DFT results

We ran r2SCAN meta-GGA on the (001) surface of Hf5S8 [C2/m] (ending in 2 S over 2 Hf) and found that its work function φ is 5.1 eV.

We ran r2SCAN meta-GGA on Si migration by the vacancy mechanism in La2O3 [P-3m1] (hexagonal, on La's site, paired with a vacancy of La, charge -2) (remark: The lowest form's or the saddle's largest moves, in the smaller cell and then in HSE06, add up to over 0.8 Å, so HSE06's value is less sure) and found that its migration barrier within the (0 0 1) plane is 2.25 eV, its energy of the highest-lying transition state in which the impurity atom moves is 2.25 eV and its E$_{m}$ (3D, upper bound) is 3.31 eV.